| Compound | Symmetry | Method | Heat of formation [eV/atom] | expt. |
|---|---|---|---|---|
| B1 Nb1 Tl1 | Cmcm, no. 63 | r²SCAN | -0.2 | - |
| Ca2CoAlCr2O8 | P21/c | r²SCAN | -2.7 | - |
| Bi3 I1 O2 S2 | P4nc, no. 104 | r2SCAN+D4 | -0.9 | - |
| Hg1 Te1 Th2 | I4/mmm, no. 139 | r2SCAN+rVV10 | -0.6 | - |
| Cu9Sb3BTe12 | R3 | r²SCAN | -0.1 | - |
| Na2HgS2 | Cmce | r²SCAN | -0.9 | - |
| Cr7 Ir1 O32 Ta8 | P-1, no. 2 | r2SCAN+U | -2.8 | - |
| Mg35 Se1 | Cm, no. 8 | r²SCAN | 0.0 | - |
| RbV3O8 | P21/m | r²SCAN | -2.5 | - |
| ordered GeSe<sub>0.8</sub>S<sub>0.2</sub> | C2/m, no. 12 | HSEsol | -0.2 | - |
| Ni1 S4 Ti2 | P2/m, no. 10 | r²SCAN | -1.3 | - |
| ordered GaSe<sub>0.5</sub>S<sub>0.5</sub> | P321, no. 150 | optB86b-vdW | -0.6 | - |
| silver gallium telluride (AgGaTe<sub>2</sub>) | P-4m2, no. 115 | r2SCAN+rVV10 | -0.3 | AgGaTe2 (I-42d): formation enthalpy = -119.6 kJ/mol (298 K, EMF) |
| Bi1 O2 S1 Sb1 | P2<sub>1</sub>/m, no. 11 | r2SCAN+D4 | -1.1 | - |
| Ac1 F1 O31 Rb32 Ti7 | P1, no. 1 | r2SCANh | -2.2 | - |
| Rh2InAl | Fm-3m | r2SCAN+rVV10 | -0.8 | - |